Simulation summary

| crystal | system | method | remark | isotropic ¹³C hyperfine coupling constant [MHz] | dipolar part of the ¹³C hyperfine interaction, (A∥ − A_iso)/2 [MHz] | spin density integrated over the atom's Voronoi cell [electrons] |
|---|---|---|---|---|---|---|
| 4H-SiC | O–O defect pair (O_i–O_i), 4H polytype, charge -1, spin 1/2, about C1 symmetry, nucleus: C with 4 Si at 1.87 to 1.92 Å, 4.56 Å from the atom with the most spin | PBEsol on HSE06 geometries | this charge is never the stable one | 18.8 | 7.03 | 0.067 |